DFT results

Ba₂MgGa₇ in P-4m2 / DFT (PBEsol) / elastic constant C33: 82.14 GPa / elastic constant C44: 45.98 GPa / Poisson's ratio (Hill average): 0.228
MoRh₃Al₂(110) slab in P4/mmm, 4.0 Å thick film / r2SCAN meta-GGA / work function: 4.71 eV